gas-phase reaction Co(iPr-amd)3 → Co(iPr-amd)2 + iPr-amd, iPr-amd: N,N'-diisopropylacetamidinato by a collision-limit estimate on PBE0-D3(BJ) (remark: not checked against measurements; the functionals disagree widely) → log10 of an upper bound on the high-pressure rate constant in s⁻¹ (200 °C) 10.9
the gas-phase reaction Ga(thd)3 → Ga(thd)2 + thd, thd: 2,2,6,6-tetramethyl-3,5-heptanedionato by a collision-limit estimate on ωB97M(2)//PBE0-D3(BJ) (remark: not checked against measurements) → log10 of an upper bound on the high-pressure rate constant in s⁻¹ (200 °C) -26.7, log10 of an upper bound on the high-pressure rate constant in s⁻¹ (300 °C) -18.1, log10 of an upper bound on the high-pressure rate constant in s⁻¹ (400 °C) -12.0
the gas-phase reaction Ga(dmae) → Ga + dmae, dmae: 2-dimethylaminoethoxo by a collision-limit estimate on ωB97M-V//PBE0-D3(BJ) (remark: not checked against measurements) → log10 of an upper bound on the high-pressure rate constant in s⁻¹ (200 °C) -30.0, log10 of an upper bound on the high-pressure rate constant in s⁻¹ (300 °C) -21.7, log10 of an upper bound on the high-pressure rate constant in s⁻¹ (400 °C) -16.0
the gas-phase reaction TiCl4(py) → TiCl4 + pyridine, py: pyridine by a collision-limit estimate on ωB97M(2)//PBE0-D3(BJ) (remark: not checked against measurements) → log10 of an upper bound on the high-pressure rate constant in s⁻¹ (200 °C) 10.7, log10 of an upper bound on the high-pressure rate constant in s⁻¹ (300 °C) 12.0, log10 of an upper bound on the high-pressure rate constant in s⁻¹ (400 °C) 12.9
gas-phase reaction BMe2(SiCl3) → BMe2 + SiCl3 by a collision-limit estimate on PBE0-D3(BJ) (remark: not checked against measurements) → log10 of an upper bound on the high-pressure rate constant in s⁻¹ (200 °C) -20.8, log10 of an upper bound on the high-pressure rate constant in s⁻¹ (300 °C) -13.9, log10 of an upper bound on the high-pressure rate constant in s⁻¹ (400 °C) -9.0
gas-phase reaction Ti(C5Me5)(OMe)3 → Ti(OMe)3 + C5Me5 by a collision-limit estimate on CCSD(T)//PBE0-D3(BJ) (remark: not checked against measurements) → log10 of an upper bound on the high-pressure rate constant in s⁻¹ (200 °C) -11.0, log10 of an upper bound on the high-pressure rate constant in s⁻¹ (300 °C) -5.0, log10 of an upper bound on the high-pressure rate constant in s⁻¹ (400 °C) -0.9
gas-phase reaction Te(nPr)Cl → TeCl + nPr by a collision-limit estimate on r2SCAN-D4//PBE0-D3(BJ) (remark: not checked against measurements; spin-orbit coupling is treated only roughly) → log10 of an upper bound on the high-pressure rate constant in s⁻¹ (200 °C) -3.0, log10 of an upper bound on the high-pressure rate constant in s⁻¹ (300 °C) 0.8, log10 of an upper bound on the high-pressure rate constant in s⁻¹ (400 °C) 3.4
gas-phase reaction Co(acac)(CO)2 → Co(acac)(CO) + CO, acac: acetylacetonato by a collision-limit estimate on PBE0-D3(BJ) (remark: not checked against measurements; a ground state's spin is unsure) → log10 of an upper bound on the high-pressure rate constant in s⁻¹ (200 °C) 7.3, log10 of an upper bound on the high-pressure rate constant in s⁻¹ (300 °C) 9.1, log10 of an upper bound on the high-pressure rate constant in s⁻¹ (400 °C) 10.3
gas-phase reaction ZnH(OEt) → ZnH + OEt by a collision-limit estimate on PBE0-D3(BJ) (remark: not checked against measurements) → log10 of an upper bound on the high-pressure rate constant in s⁻¹ (200 °C) -19.7, log10 of an upper bound on the high-pressure rate constant in s⁻¹ (300 °C) -13.1, log10 of an upper bound on the high-pressure rate constant in s⁻¹ (400 °C) -8.5
the gas-phase reaction Rh(allyl)3 → Rh(allyl)2 + allyl by a collision-limit estimate on ωB97M(2)//PBE0-D3(BJ) (remark: not checked against measurements; far from the other functionals) → log10 of an upper bound on the high-pressure rate constant in s⁻¹ (200 °C) -6.9, log10 of an upper bound on the high-pressure rate constant in s⁻¹ (300 °C) -2.3, log10 of an upper bound on the high-pressure rate constant in s⁻¹ (400 °C) 1.0
gas-phase reaction BH2(NEt2) → BH(NEt2) + H by a collision-limit estimate on PBE0-D3(BJ) (remark: not checked against measurements) → log10 of an upper bound on the high-pressure rate constant in s⁻¹ (200 °C) -29.8, log10 of an upper bound on the high-pressure rate constant in s⁻¹ (300 °C) -21.6, log10 of an upper bound on the high-pressure rate constant in s⁻¹ (400 °C) -15.8
gas-phase reaction MoCl → Mo + Cl by a collision-limit estimate on PBE0-D3(BJ) (remark: not checked against measurements) → log10 of an upper bound on the high-pressure rate constant in s⁻¹ (200 °C) -26.0, log10 of an upper bound on the high-pressure rate constant in s⁻¹ (300 °C) -18.9, log10 of an upper bound on the high-pressure rate constant in s⁻¹ (400 °C) -14.0
gas-phase reaction [Zn(SMe)2]2 → 2 Zn(SMe)2 by a collision-limit estimate on ωB97M(2)//PBE0-D3(BJ) (remark: not checked against measurements) → log10 of an upper bound on the high-pressure rate constant in s⁻¹ (200 °C) 4.2, log10 of an upper bound on the high-pressure rate constant in s⁻¹ (300 °C) 6.9, log10 of an upper bound on the high-pressure rate constant in s⁻¹ (400 °C) 8.7
gas-phase reaction GaH2(OtBu) → GaH(OtBu) + H by a collision-limit estimate on PBE0-D3(BJ) (remark: not checked against measurements) → log10 of an upper bound on the high-pressure rate constant in s⁻¹ (200 °C) -17.9, log10 of an upper bound on the high-pressure rate constant in s⁻¹ (300 °C) -11.9, log10 of an upper bound on the high-pressure rate constant in s⁻¹ (400 °C) -7.6
gas-phase reaction LuF3 → LuF2 + F by a collision-limit estimate on ωB97M(2)//PBE0-D3(BJ) (remark: not checked against measurements) → log10 of an upper bound on the high-pressure rate constant in s⁻¹ (200 °C) -50.3, log10 of an upper bound on the high-pressure rate constant in s⁻¹ (300 °C) -38.5, log10 of an upper bound on the high-pressure rate constant in s⁻¹ (400 °C) -30.3
gas-phase reaction Cr(CO)5(SMe2) → Cr(CO)5 + Me2S by a collision-limit estimate on r2SCAN-D4//PBE0-D3(BJ) (remark: not checked against measurements) → log10 of an upper bound on the high-pressure rate constant in s⁻¹ (200 °C) 2.9, log10 of an upper bound on the high-pressure rate constant in s⁻¹ (300 °C) 5.7, log10 of an upper bound on the high-pressure rate constant in s⁻¹ (400 °C) 7.6